Computed values

According to PBEsol on HSE06 geometries, arsenic on the hafnium site (AsHf) in monoclinic HfO₂ (charge 0, spin 1/2, about C1 symmetry, nucleus: Hf with 7 O at 2.03 to 2.24 Å, 3.69 Å from the atom with the most spin) (remark: this charge is never the stable one; the isotropic part lacks core polarization) has a ¹⁷⁷Hf Fermi contact hyperfine interaction of 11.4 MHz and a ¹⁷⁷Hf anisotropic hyperfine parameter b (A∥ = a + 2b) of 1.50 MHz.